Calculated properties

Formula  Case  Theory  Remark  C_Q(¹⁷O) [MHz]  Quadrupolar asymmetry parameter ηQ
amorphous phase of InGaZnO4 (3 K/ps quench)  O atom (bonded to 1 In, 2 Ga and 1 Zn at 1.88 to 2.41 Å), sample 8, generated by quenching, no defect introduced  r2SCAN  such values missed their lab check; a learned potential made the glass  4.17  0.31